Si(110) slab with the remaining surface sites capped by H atoms, reaction SiH2Br2(g) → SiH2Br* + Br* (dissociative adsorption) at two bonded surface atoms (bare Si and bare Si), cell area 1.25 nm² by HSE06-D3(BJ)//r²SCAN+rVV10 (remark: not checked against measurements) -> adsorption energy E$_{ads}$ of the reactant (negative = exothermic) -0.69 eV, reaction energy ΔE (separated reactants → product) -2.79 eV